Within HSE06 hybrid DFT, arsenic-site selenium in cubic Al8SbAs7 in F-43m, cubic (an ordered alloy, on the 24g site with 4 Al neighbours at a mean 2.47 Å) is found to have a nearest-neighbor Se-Al distance (charge state +1) of 2.54 Å and an off-center displacement of Se (charge state +1) of 0.00 Å.